First-principles data

Calculations on a (114) slab of Ir1 Mo1 Ta6 (I4/mmm) (top layer Ir1 Mo1 Ta6, then Ir1 Mo1 Ta6) with r²SCAN yield an electron work function of 4.70 eV.
Calculations on a (10-10) slab of Hf3 Ni1 Sb2 Ti3 (P-62m) (top layer Hf, then Sb) with r²SCAN yield a Δz of surface Hf (positive away from the slab center) of -0.28 Å.